Computed values

When monoclinic MnGe₂O₆ in C2/c is calculated with r²SCAN+U, the magnetization M is 0.0 Bohr magnetons per atom.
In experiments on V2O3F (rutile, P42/mnm), the density is 4.57 g/cm³ (X-ray density, X-ray cell). We ran r²SCAN+U on monoclinic V₂O₃F in C2 and found that its energy above the convex hull is 2 meV atom⁻¹ and its mass density is 4.47 g cm⁻³.
When monoclinic CoBaS₂ in P2₁/m is calculated with r²SCAN shifted to the HSE06 gap, the theoretical offset of the absorption onset above the band gap is 0.10 eV, the direct-transition absorption onset at α = 10 × 10⁴ cm⁻¹ is 2.28 eV, the absorption coefficient at 589 nm from direct transitions is 0.00 per μm and the photovoltaic efficiency limit of a 0.5 μm film from direct optical transitions is 16.8 %.
When Li2TeO3 in P-1 is calculated with r²SCAN+rVV10, the EFG Vzz (Te) is -44.5 ×10²¹ V/m² and the (Vxx − Vyy)/Vzz at the Te site is 0.03.
When rhombohedral Cu₃Sc in R-3m is calculated with r2SCAN, the maximum ρλ over the transport axes is 12.0 ×10⁻¹⁶ Ω m².
When tetragonal Ir₂RuNi in P4/mmm is calculated with r2SCAN, the reflectance at 450 nm is 72 %, the reflectance at 550 nm is 76 %, the reflectance at 633 nm is 76 % and the reflectance at 650 nm is 76 %.
We ran r2SCAN on orthorhombic Fe₂TiB₄ in Immm and found that its magnetisation μ0M is 0.89 T and its Fermi-level spin polarization is -10 %.
When YMg4Zn in Pmma is calculated with r2SCAN, the average Bader charge of Y is 1.30 e, the average Bader charge of Mg is 0.66 e and the average Bader charge of Zn is -3.63 e.
We ran r2SCAN on triclinic Pd₁₃V₂ in P-1 and found that its modulus of elasticity in shear is 64.9 GPa, its Young's modulus is 174 GPa, its transverse contraction ratio is 0.34, its mass density is 11.2 g cm⁻³, its bulk modulus under hydrostatic loading is 182 GPa and its universal anisotropy index (5G_V/GR + KV/KR − 6) is 1.1.
We ran r2SCAN on tetragonal W₂La₃N₆ in I4/mmm and found that its density of states at the Fermi level is 0.36 per eV per atom.
We ran r2SCAN on trigonal ZnCuLaAs₂ in P3m1 and found that its bulk-to-shear modulus ratio is 3.92, its longitudinal wave velocity is 4.04 km/s, its shear wave velocity is 1.76 km/s, its average sound velocity is 1.99 km/s, its Debye temperature TD is 215 K and its κL,min is 0.55 W/(m·K).
We ran r2SCAN on tetragonal AlRuY₂ in P4/mmm and found that its L* is 76, its color coordinate a* is 3, its CIE 1976 b* coordinate is 0.00 and its chroma C* is 3.
We ran r2SCAN on monoclinic Cr₂ScRbO₈ in C2/m and found that its energy separation between the two highest valence bands is 0.10 eV.
We ran r2SCAN on monoclinic RhMg₃Sr in P2₁/m and found that its mean atoms-in-molecules (AIM) basin volume for Sr is 20.9 Å^3, its mean atoms-in-molecules (AIM) basin volume for Mg is 18.2 Å^3 and its mean atoms-in-molecules (AIM) basin volume for Rh is 46.7 Å^3.
When monoclinic ZrMn₂Tl₂S₄ in C2/m is calculated with r2SCAN, the Mn spin moment magnitude (with SOC) is 3.72 μ_B and the Zr spin moment magnitude (with SOC) is 0.48 μ_B.
When monoclinic BiSbTe₃ in P2/m is calculated with r²SCAN+rVV10 shifted to the HSE06 gap, the long-wavelength refractive index is 5.47, the electronic contribution to the dielectric constant is 30.0, the 589 nm refractive index is 6.49, the long-wavelength refractive-index anisotropy is 0.380, the Δn(589 nm) is 1.883 and the direct-transition absorption onset at α = 1 × 10⁴ cm⁻¹ is 0.85 eV.
When La5Co2Sn in I4/mcm is calculated with r2SCAN, the orbital-resolved DOS at EF for La 5d (eV⁻¹ per La atom) is 0.57, the orbital-resolved DOS at EF for La 4f (eV⁻¹ per La atom) is 0.075, the orbital-resolved DOS at EF for Co 3d (eV⁻¹ per Co atom) is 0.39, the orbital-resolved DOS at EF for Sn 5s (eV⁻¹ per Sn atom) is 0.026 and the orbital-resolved DOS at EF for Sn 5p (eV⁻¹ per Sn atom) is 0.24.
We ran r2SCAN on orthorhombic AlZn₅Ca₆ in Cmmm and found that its orbital-resolved DOS at EF for Ca 3d (eV⁻¹ per Ca atom) is 0.60, its orbital-resolved DOS at EF for Zn 3d (eV⁻¹ per Zn atom) is 0.006 and its orbital-resolved DOS at EF for Al 3p (eV⁻¹ per Al atom) is 0.77.
When Rb2PdBi2 in Cmcm is calculated with HSE06, the theoretical lowest direct bandgap is 1.06 eV, the theoretical band gap in the presence of spin-orbit coupling is 0.62 eV and the theoretical direct band gap with SOC is 1.04 eV.
We ran r2SCAN on orthorhombic UY₂O₆ in Immm and found that its Y 4d orbital occupancy per atom is 1.1, its centre of gravity of the occupied Y 4d states with respect to the top of the valence band is -2.80 eV, its U 6d orbital occupancy per atom is 1.5, its centre of gravity of the occupied U 6d states with respect to the top of the valence band is -3.70 eV, its U 5f orbital occupancy per atom is 2.4 and its centre of gravity of the occupied U 5f states with respect to the top of the valence band is -1.90 eV.
When LuNi4B in P6/mmm is calculated with r2SCAN, the EFG Vzz (B) is -0.66 ×10²¹ V/m², the (Vxx − Vyy)/Vzz at the B site is 0.00, the B quadrupolar coupling magnitude is 0.648 MHz and the highest zero-field quadrupole resonance frequency of the B nuclei is 0.324 MHz.
We ran r2SCAN on Ba3Pd3Au2 in Cmcm and found that its average interband ε₂ between 800 and 2500 nm is 21.
When orthorhombic GaFrP in Immm is calculated with r²SCAN+rVV10, the E_f is -0.4 eV per atom.
When rhombohedral Zn₁₅Pd₂Mg₂ in R-3m is calculated with r2SCAN, the mean atomic volume is 15 A^3/atom.